At the HISS level, TaRhRuCu [F-43m] shows a wavenumber of the lowest-lying optical phonon at the Brillouin zone centre (negative if imaginary) of 160.2 cm⁻¹.
According to HSE06, LaLuS2 [P4/mmm] has an atomic volume of 22.5 Å³ per atom.
At the TM level, MgGa2PbN4 [I-42m] shows a computed direct band gap of 0.594 eV.
According to BLYP, Cs2AsBr5 [I4mm] (remark: doubtful) has a harmonic average of the effective mass of holes over crystal directions of 3.330 mₑ.
According to HSE06, hafnium digermanide [Fddd] (on the lattice of TiGe2) has a near-Fermi-level density of states (DOS, window half-width ≈ 0.2 eV) of 0.226 states/eV per atom.
According to optB86b-vdW, ZrTaSi [I4/mmm] has an atomic volume of 18.0 Å³ per atom.
According to HSE06, W5Au [Cmmm] (on the lattice of Ta5Au) (remark: without LO-TO splitting) has an ω_max(Γ) of 171 cm⁻¹.
At the PBEsol level, SnGe7Si4 [P1] shows an atomic volume of 22.6 Å³ per atom.
According to LDA, PbWF6 [P312] (remark: doubtful: it relaxed to a cell whose proportions differ from the given one's by over 8%) has a near-Fermi-level density of states (DOS, window half-width ≈ 0.2 eV) of 1.532 states/eV per atom.
According to r2SCAN, WNi4 [I4/m] (+2.4% uniaxial strain along [110], other dimensions held) has a mean nearest-neighbour distance of 2.518 Å, a minimum first-shell distance around W of 2.521 Å and a distance from W to its farthest first-shell neighbor of 2.597 Å.
According to HSE06, Ba2LaTaS6 [R-3] has an electron effective mass m* of 0.45 mₑ.
At the PBEsol level, MgCd2Zn3S6 [Cm] shows a bulk modulus of 67 GPa.
According to PBEsol, K2TeBr4I2 [I4/m] (+1.5% biaxial strain in the (001) plane) has a wavenumber of the lowest-lying optical phonon at the Brillouin zone centre (negative if imaginary) of 16.43 cm⁻¹, a one-third of the trace of the high-frequency dielectric tensor of 4.589, a static refractive index n(0) averaged over directions of 2.142 and a birefringence Δn (ne − no) of 0.202.
According to LDA, BaAl2Se4 [Ama2] (remark: doubtful: it includes the strain energy of another functional's geometry) has an E_form of -1.18 eV per atom.
At the r2SCAN level, HfTa3Pt8 [Immm] shows an average bond length from Ta to its 10 closest atoms of 2.782 Å.
At the PBEsol level, Ag4Zn2Si2Se3S5 [P1] (remark: doubtful) shows a harmonic average of the effective mass of holes over crystal directions of 0.655 mₑ.